Calculated properties

unimolecular decomposition of GeHI3(g) to GeI3(g) and H(g); B2GP-PLYP-D3(BJ)//ωB97X-D3(BJ) (remark: not checked against measurements); D_0 2.87 eV
bare (0001) face of cobalt, reaction Hacac → C5H7O2* + H* (by C-H scission; Hacac = acetylacetone (enol)), lateral cell area: 0.84 nm²; optB88-vdW//r²SCAN+rVV10 (remark: not checked against measurements); energy change from isolated reactants to adsorbed products, surface annealed -1.22 eV
a-InGaZnO4 (low density, 4.75 g/cc), O atom (bonded to 2 In and 1 Ga at 1.88 to 2.11 Å), melt-quench model no. 7, without defects; r²SCAN with semicore states (remark: such values missed their lab check; a learned potential made the glass); C_Q (e²qQ/h) of ¹⁷O 5.31 MHz
clean (001) face of TiSi2 in the C54 structure, surface Ti atom (bonded to 7 Si, and to Cl of the adsorbate; 0.1 Å above the adsorbate-free surface's top heavy atom) beside reacted HCl (split into Cl (on Ti) and H (on Si and Ti)), at a coverage of 0.64/nm²; RPBE ΔSCF on r²SCAN+rVV10 geometries (remark: its lab check passed, but had no case like this; the thin slab distorts; the surface is metastable, as it has a lower form; includes a rearrangement of the slab; its calibration, in a metal, may not carry over; other products may be lower); EB(Ti 2p3/2) (EF = 0, calibrated to one experimental line) 454.03 eV
CH3N(CH3)CHC(CH2)O adsorbed on the Cu (111) facet; optB88-vdW//rev-vdW-DF2 (remark: the same calculation in rev-vdW-DF2 missed its lab check); formation energy ΔEf with respect to gaseous CH4, H2O, NH3 and H2 5.41 eV
pristine Cu2O(111), ordered monolayer of the thiol C11H22S (R-SH → RS* + H*, R = undec-10-enyl, H* on a surface anion), areal density 4.84 nm⁻², 3-molecule supercell; rev-vdW-DF2 (remark: not checked against measurements; a non-stoichiometric surface may be more stable; the molecules pull a cation off the surface, and may etch it); reaction energy per molecule relative to the uncoated surface and gas-phase molecules (negative = favorable) -2.42 eV; ΔE_rxn per unit area (vs uncoated surface + gas, negative if exothermic) -11.7 eV/nm²
W(110) (bare) against a-Si3N4 terminated by NH2 at 4.3 per nm² and NH at 4.3 per nm², initial uptake of HfI4 after the inhibitor (dimethylamino)trimethylsilane (100 Pa; a layer with a one-molecule gap in each cell wherever it stays), precursor pressure of 10 Pa; transition-state theory on r²SCAN+rVV10 (no better than guessing on published processes) (remark: this method missed its lab check on sticking probabilities; first steps on ideal surfaces, not a film's selectivity; one patch of a glass that a learned potential made; the slab has a lower form; this approach missed its lab check on selectivity; uptake on Si3N4 may be too high; uptake on W(110) may be too high); log10[uptake rate on W(110) / uptake rate on Si3N4] at 150 °C 0.0; log10[uptake rate on W(110) / uptake rate on Si3N4] at 250 °C 0.0; log10[uptake rate on W(110) / uptake rate on Si3N4] at 350 °C 0.0
amorphous oxide with a metal composition of In:Ga:Zn = 2:1:2, O atom (neighbours Ga at 1.83 Å (which has 4 O), Zn at 1.93 Å (3 O), In at 2.16 Å (6 O); 3.09 Å from the defect) at an O vacancy holding one H (charge -1; as H on metal; the missing O was bonded to 2 In, 1 Ga and 1 Zn; nearest metals Zn at 1.9 Å, In at 2.0 Å, In at 2.5 Å, Ga at 2.6 Å and Zn at 3.2 Å); r2SCAN meta-GGA (remark: not checked against measurements; a learned potential made the glass; metals trap two of the electrons, and in HSE06 such forms are almost never as stable as charge +1; without the cell's charged background, about 0.2 eV higher per unit of positive charge; with the core hole its sign may differ); initial-state O 1s core-level shift (CLS) from the mean O binding energy in the defect-free film -0.05 eV; O 1s binding energy shift in the initial-state approximation, relative to the same atom without the defect -0.54 eV
Al_Zr in the TiN(001)/m-ZrO2(010)/TiN(001) stack with 5.5 excess O per nm², 10.8 angstrom from the electrode's outer atomic plane at interface no. 1, inside monoclinic ZrO2, bonding partners 7 O, 9.2×10¹³ per square centimetre; r2SCAN meta-GGA (remark: one site in one model; not checked against measurements); E_f(EF = electrode Fermi level) vs. fcc Al and hcp Zr 2.76 eV
zinc-blende GeSi, Zn-on-Si substitution, ordered approximant, net defect charge -2 e, 1×10²⁶ defects/m³, e-ph scattering omitted; PBEsol (partly with r²SCAN force constants) + T-matrix and Boltzmann transport (remark: the same calculation in r2SCAN missed its lab check on dopants that give free carriers; the real, disordered material conducts heat much less well); phonon thermal conductivity at 300 K with the defect's mass mismatch but unchanged force constants 85.2 W m-1 K-1; κ_lat at 300 K with the defect modeled as a pure force-constant perturbation 64.2 W m-1 K-1
beta-Si3N4 (P63/m, #176), Ge-on-Si substitution, defect charge -2, off-center Ge resembling an interstitial next to a vacancy, scattering by free carriers excluded, 1e20 defects per cm³, mean over crystal directions; r²SCAN + T-matrix and Boltzmann transport (remark: this method missed its lab check on dopants that give free carriers; the defect's scattering is probably a little low; may not be converged in the phonon mesh; this method makes the pure crystal's conductivity far too high; a defect's relative effect may be much too large); loss of lattice thermal conductivity (LTC) at 300 K 61 %
W, r2SCAN-relaxed structure; r2SCAN meta-GGA; resistivity–mean free path product, constant-λ approximation 8.89 ×10⁻¹⁶ Ω m²